Simulation summary

Within r2SCAN+D3(BJ), a two-dimensional crystal of MoWS$_{2}$Te$_{2}$ [Cm] (1 layer) is found to have an EA of 3.98 eV.
Within DFT-r2SCAN, a (11$\bar{2}$0)-oriented surface of ordered AlP$_{0.5}$As$_{0.5}$ [R3m] (9.9 Å film) is found to have an EA of 4.62 eV.
A two-dimensional crystal of Sn$_{3}$S$_{5}$Se [R3] (1 layer) was studied in DFT-PBE (remark: doubtful), where its EA equals 5.24 eV.
Within DFT-PBEsol, a (0 0 1)-oriented surface of ordered Si$_{0.5}$Ge$_{0.5}$ [C2/c] (5.6 Å film, hydrogen-capped) is found to have an EA of 3.21 eV.
Within DFT (LDA), the (110) surface of double perovskite Cs2AgInF6 [Fm-3m] (12.7 Å film) is found to have an EA of 4.44 eV.
Within DFT (LDA), a (10$\bar{1}$0)-oriented surface of AlInS$_{3}$ [P6$_{3}$/mmc] (10.2 Å film) is found to have an EA of 4.99 eV.
A (1 1 0)-oriented surface of zinc monoxide [F$\bar{4}$3m] (8.2 Å film) was studied in DFT (LDA), where its EA equals 5.19 eV. In the lab, ZnO (P63mc) shows an electron affinity of 4.2 eV.
The (11-20) surface of GaAlSb2 [P3m1] (8.7 Å film) was studied in HSE06@PBE, where its EA equals 3.74 eV.
A (10$\bar{1}$0)-oriented surface of wurtzite indium monophosphide [P6$_{3}$mc] (10.9 Å film) was studied in HSE06@PBE, where its EA equals 3.99 eV. In the lab, InP (zinc blende, F-43m) shows an electron affinity of 4.38 eV (300 K).
A (1 1 0)-oriented surface of beta-carborundum (7.7 Å film, hydrogen-capped) was studied in PBE0@PBE, where its EA equals 2.45 eV.
A sheet of Sn2GeSe6 [C2/m] (2 layers) was studied in DFT (LDA), where its EA equals 5.60 eV.
Within PBE+D3, a (11$\bar{2}$0)-oriented surface of Al$_{2}$Ga$_{2}$InSb$_{5}$ [R3m] (4.5 Å film) is found to have an EA of 3.55 eV.
A (0 1 0)-oriented surface of ordered Mg$_{0.25}$Zn$_{0.75}$O [Amm2] (11.9 Å film) was studied in HSE06@PBE, where its EA equals 6.11 eV.
Within DFT-PBE, a (1 0 0)-oriented surface of PbFCl-type BaFI (9.2 Å film) is found to have an EA of 0.89 eV.
A (1 1 0)-oriented surface of LiSi$_{2}$N$_{3}$ [Cmc2$_{1}$] (4.6 Å film) was studied in WC, where its EA equals 1.90 eV.
A two-dimensional crystal of CdCl2-type cobaltous chloride (1 layer) was studied in r2SCAN+rVV10, where its EA equals 5.39 eV.
Within DFT-r2SCAN, a (0 0 1)-oriented surface of NaO$_{3}$Br [P2$_{1}$3] (13.3 Å film) is found to have an EA of 2.11 eV.
Within DFT-PBE, a (1 1 0)-oriented surface of rutile zinc(II) fluoride (13.3 Å film) is found to have an EA of 5.10 eV.
A (1 0 0)-oriented surface of InSc$_{5}$N$_{6}$ [C2/m] (9.6 Å film) was studied in HSE03, where its EA equals 2.41 eV.
Within MS2, a two-dimensional crystal of NbBiSn$_{2}$O$_{6}$ [R3] (2 layers) (remark: doubtful) is found to have an EA of 3.28 eV.
Within DFT-PBEsol, the (010) surface of AgCuSnSe3 [Cm] (4.1 Å film) is found to have an EA of 4.53 eV.
The (11-20) surface of BaAgAs [P63/mmc] (9.0 Å film) was studied in optB88-vdW, where its EA equals 3.15 eV.
A (10$\bar{1}$0)-oriented surface of α-trilithium nitride (9.4 Å film) was studied in HSE06@PBE, where its EA equals 1.80 eV.
A (0 1 0)-oriented surface of sinoite (disilicon dinitride oxide) (5.5 Å film) was studied in DFT-HSE06, where its EA equals 3.36 eV.
Within PW91, a (11$\bar{2}$0)-oriented surface of AlGaInSb$_{3}$ [P3m1] (8.9 Å film) is found to have an EA of 3.97 eV.
A two-dimensional crystal of 1T-germanium(II) iodide (1 layer) was studied in DFT (LDA), where its EA equals 3.84 eV.
The (100) surface of PdSeS [Pca21] (11.5 Å film) was studied in DFT-HSE06, where its EA equals 4.58 eV.
A (11$\bar{2}$0)-oriented surface of AlGaPSb [P3m1] (4.1 Å film) was studied in DFT-PBEsol, where its EA equals 3.93 eV.
Within PBE+D3, a two-dimensional crystal of γ-diindium trisulfide [P$\bar{3}$m1] (1 layer) is found to have an EA of 5.83 eV.
Within PBE+D3(BJ), a two-dimensional crystal of InBi$_{2}$Sb$_{3}$Te$_{9}$ [Cm] (2 layers) (remark: doubtful) is found to have an EA of 4.75 eV.
Within DFT-PBEsol, a (1 0 1)-oriented surface of bismuth oxyselenide [I4/mmm] (3.7 Å film) is found to have an EA of 3.46 eV.
Within revTPSS, a (0 1 0)-oriented surface of stannous sulfide [Pnma] (8.0 Å film) is found to have an EA of 3.97 eV. When SnS (Pnma) is measured, the electron affinity is 3.65 eV (single crystal, 300 K, XPS and IPES).